Calculated properties

Experiment gives La (Im-3m) a C44 of 10 GPa (bcc, bcc phase, stabilised by temperature). When bcc La is calculated with WC (remark: doubtful: the cell is unstable against strain in DFT), the elastic constant C11 is 1.43 GPa, the elastic constant C12 is 47.22 GPa and the elastic constant C44 is 14.40 GPa. We ran MACE-MPA-0 (machine-learned potential) on Mg5Cd2O7 (space group R-3m) and found that its elastic constant C44 is 69.57 GPa.